Task: estimate the HSE06 hybrid DFT result for the (V<sub>Al</sub> + C<sub>Al</sub>) complex in α-Al<sub>2</sub>O<sub>3</sub> (charge 0, spin 1, about C1 symmetry, nucleus: Al with 6 O at 1.84 to 1.98 Å, 1.87 Å from the atom with the most spin) (remark: the ground state is unsure; the isotropic part lacks core polarization).
Answer: smallest-magnitude principal value of the ²⁷Al hyperfine tensor -12.0 MHz, intermediate-magnitude principal value of the ²⁷Al hyperfine tensor -13.4 MHz and largest-magnitude principal value of the ²⁷Al hyperfine tensor -14.0 MHz